| formula | symmetry | case | functional | remark | result |
|---|---|---|---|---|---|
| monoclinic HfO$_2$ | P2$_1$/c | substitutional Se on the O site, 4-fold Hf-coordinated O site, mean distance 2.20 Å, total magnetic moment 0 μB for q = +6 and 1 μB for q = +5, metastable configuration for q = +6 | DD-r2SCAN | it has rearranged away from the named sites; a lower electronic state was found; one charge is never the lowest (negative U); an unsure charge correction; the carrier changes its orbital on the way; one vibration describes it poorly; the host also self-traps holes; such barriers missed their lab check, and real ones can be far lower | height of the crossing point above the initial-state minimum in the configuration coordinate diagram, hole capture at q = +5 0.33 eV; hole capture barrier from Marcus theory (initial charge state +5) 0.27 eV |
| diamond cubic Si | - | Ga-vacancy complex, M$_{tot}$ = 1 μ_B at q = 0, M$_{tot}$ = 2 μ_B at q = -1 | DFT-HSE06 | the spin is unsure; from an extrapolated curve; such barriers missed their lab check, and real ones can be far lower | height of the crossing point above the initial-state minimum in the configuration coordinate diagram, hole capture at q = -1 0.74 eV |
| monoclinic Ga$_2$O$_3$ | - | substitutional As on the O site, 3-fold Ga-coordinated O site, mean distance 1.91 Å, total magnetic moment 0 μB for q = +3 and 1 μB for q = +2, metastable configuration for q = +3 | HISS | it has rearranged away from the named sites; one charge is never the lowest (negative U); the carrier changes its orbital on the way; the host also self-traps holes; such barriers missed their lab check, and real ones can be far lower | height of the crossing point above the initial-state minimum in the configuration coordinate diagram, hole capture at q = +2 0.46 eV; hole capture barrier from Marcus theory (initial charge state +2) 0.13 eV |
| low quartz (SiO$_2$) | - | Si vacancy, total spin moment of 1 μB in the -1 charge state and 0 μB in the -2 charge state, with a metastable structure in the -1 charge state | HISS | one charge is never the lowest (negative U); such barriers missed their lab check, and real ones can be far lower | classical electron trapping barrier from configuration-coordinate potential energy curves, defect charge -1 before capture 1.43 eV; E$_b$ (Marcus), electron capture, q = -1 1.38 eV; hole capture barrier from Marcus theory (initial charge state -2) 1.85 eV |
| wurtzite GaN | P6$_3$mc | W interstitial defect, total spin moment of 1 μB in the +3 charge state and 2 μB in the +2 charge state, with a metastable structure in the +3 charge state | DD-r2SCAN | the carrier changes its orbital on the way; such barriers missed their lab check, and real ones can be far lower | classical electron trapping barrier from configuration-coordinate potential energy curves, defect charge +3 before capture 0.78 eV; E$_b$ (Marcus), electron capture, q = +3 0.89 eV; hole capture barrier from Marcus theory (initial charge state +2) 0.26 eV |
| baddeleyite (ZrO$_2$) | - | substitutional S on the O site, 3-fold Zr-coordinated O site, mean distance 2.09 Å, total magnetic moment 1 μB for q = +5 and 0 μB for q = +4, metastable configuration for q = +4 | DD-r2SCAN | it has rearranged away from the named sites; one charge is never the lowest (negative U); an unsure charge correction; the host also self-traps holes; such barriers missed their lab check, and real ones can be far lower | height of the crossing point above the initial-state minimum in the configuration coordinate diagram, hole capture at q = +4 0.01 eV; hole capture barrier from Marcus theory (initial charge state +4) 0.02 eV |
| diamond-cubic Ge | Fd-3m | C on Ge's site next to a vacancy of Ge, net spin 0 μB at charge 0 and 1 μB at charge -1 | DFT-HSE06 | the spin is unsure; may be a broken-symmetry spin state; the carrier changes its orbital on the way; from an extrapolated curve; such barriers missed their lab check, and real ones can be far lower | height of the crossing point above the initial-state minimum in the configuration coordinate diagram, hole capture at q = -1 0.00 eV; hole capture barrier from Marcus theory (initial charge state -1) 0.00 eV |
| Ga1 In1 O4 Zn1 | P2/m | gallium–oxygen divacancy, with an ordered cation distribution, O site with local environment 2 Ga + 2 Zn, mean neighbour distance 1.99 Å, net spin moment 1 μB when the charge is +2 and 2 μB when it is +1, in a metastable geometry when it is +2 | HISS | may be a broken-symmetry spin state; one charge is never the lowest (negative U); such barriers missed their lab check, and real ones can be far lower | height of the crossing point above the initial-state minimum in the configuration coordinate diagram, hole capture at q = +1 0.02 eV; hole capture barrier from Marcus theory (initial charge state +1) 0.02 eV |